DFT results

r2SCAN meta-GGA predicts that tetragonal V4Ni5Rh4 (#87) has a first-neighbor distance r(Ni–Ni) of 2.45 Å, a V–Rh nearest-neighbor distance of 2.46 Å and a V–Ni nearest-neighbor distance of 2.47 Å.

r2SCAN meta-GGA gives monoclinic AcBeThN3 (#11) a Be–N nearest-neighbor distance of 1.66 Å, a Th–N nearest-neighbor distance of 2.40 Å and an Ac–N nearest-neighbor distance of 2.65 Å.

r2SCAN meta-GGA predicts that rhombohedral Ba2MgAu6Al (#166) has an Au–Al nearest-neighbor distance of 2.51 Å, a Mg–Au nearest-neighbor distance of 2.67 Å and a Ba–Au nearest-neighbor distance of 3.49 Å.

r²SCAN+rVV10 gives orthorhombic K2LiHgCl5 (#36) a Li–Cl nearest-neighbor distance of 2.27 Å, a Hg–Cl nearest-neighbor distance of 2.53 Å and a K–Cl nearest-neighbor distance of 3.04 Å.

r²SCAN+rVV10 gives triclinic C13H16N2O3 (#2) a H–O nearest-neighbor distance of 0.98 Å, a H–N nearest-neighbor distance of 1.01 Å, a C–H nearest-neighbor distance of 1.08 Å, a C–O nearest-neighbor distance of 1.28 Å and a C–N nearest-neighbor distance of 1.36 Å.

r²SCAN+rVV10 gives C24H10N2Na2O18Zn4 (C2/m) a Na–O nearest-neighbor distance of 2.30 Å.

r2SCAN meta-GGA predicts that hexagonal SrMnGe3 (#194) has a Mn–Ge nearest-neighbor distance of 2.57 Å and a Sr–Ge nearest-neighbor distance of 3.12 Å.

r²SCAN+rVV10 gives monoclinic Cs2PbCd2Se4 (#12) a Cd–Se nearest-neighbor distance of 2.58 Å, a Pb–Se nearest-neighbor distance of 3.09 Å and a Cs–Se nearest-neighbor distance of 3.65 Å.

r²SCAN+U predicts that KFePdF6 (P312) has a Fe–F nearest-neighbor distance of 1.95 Å, a Pd–F nearest-neighbor distance of 2.18 Å and a K–F nearest-neighbor distance of 2.66 Å.

r2SCAN meta-GGA gives monoclinic Sr2PaNpO8 (#10) a Np–O nearest-neighbor distance of 1.91 Å, a Pa–O nearest-neighbor distance of 2.05 Å and a Sr–O nearest-neighbor distance of 2.46 Å.

r2SCAN meta-GGA predicts that tetragonal Sc3InGa2 (#123) has a Sc–Ga nearest-neighbor distance of 2.91 Å and a first-neighbor distance r(In–In) of 3.11 Å.

r²SCAN+rVV10 predicts that orthorhombic K2SnP2 (#72) has a Sn–P nearest-neighbor distance of 2.53 Å and a K–P nearest-neighbor distance of 3.27 Å.

r2SCAN meta-GGA predicts that trigonal TlBaIO6 (#163) has an I–O nearest-neighbor distance of 1.89 Å, a Tl–O nearest-neighbor distance of 2.26 Å and a Ba–O nearest-neighbor distance of 2.71 Å.

r²SCAN+rVV10 gives CaIn2Bi (P4/mmm) a Ca–Bi nearest-neighbor distance of 3.27 Å and a first-neighbor distance r(In–In) of 3.27 Å.

r2SCAN meta-GGA gives orthorhombic Ta3Nb2W (#74) a Ta–W nearest-neighbor distance of 2.79 Å and a Ta–Nb nearest-neighbor distance of 2.84 Å.

r2SCAN meta-GGA gives cubic AgAl5S8 (#216) an Al–S nearest-neighbor distance of 2.33 Å and an Ag–S nearest-neighbor distance of 2.40 Å.